[r2SCAN+rVV10] slab model of the tetragonal Hf0.5Zr0.5O2 (101) surface (P42/nmc, free-standing, 8 cation layers), indexed on a 3.6 × 3.6 × 5.2 Å cell, Hf and Zr in alternate planes, in-plane lattice relaxed, with areas as cut, bare (remark: this method missed its lab check): relaxation of the metal-layer spacing d_7,8 compared with the bulk crystal (first layer on the side with the higher vacuum energy level) = 0.7 %